First-principles data

Within PBEsol+U+SOC, NdTeCl [P4/nmm] is found to have a magnetic moment of 0.99 μB/atom.